* substitutional Ni on Sc sites at the Al₃Sc(111)/O-terminated α-quartz SiO₂(0001) coincidence interface, ground-state solute site, one solute per 0.87 nm² of interface, lattice-matched at 3:4 surface cells with a 30° twist, SiO₂ strained by 1.7% and 1.7%: DFT (r2SCAN) (remark: an idealized interface, with no sites tried inside the SiO2; the partner has distorted; a lower structure may exist) shortest Ni-Al distance from the solute 2.32 angstrom, Bader charge on the Ni solute atom -3.65 e, Voronoi volume of the Ni solute 13.7 Å³